Simulation summary

compound; system; theory; remark; isotropic ¹⁷⁷Hf hyperfine coupling a [MHz]; axial ¹⁷⁷Hf hyperfine coupling b (A∥ = a + 2b) [MHz]
ferroelectric orthorhombic HfO2; F dopant on an O site (F_O), charge 0, spin 1/2, on the O site with 3 Hf at a mean 2.10 Å, about C1 symmetry, nucleus: Hf with 7 O at 2.07 to 2.19 Å, 3.3 Å from the atom with the most spin; r²SCAN on HSE06 geometries; "hardly checked against measurements for such a metal; this charge is never the stable one; the electron may be partly the host's own; the orbital term is left out, and may be large; the isotropic part lacks core polarization"; -15.5; 1.88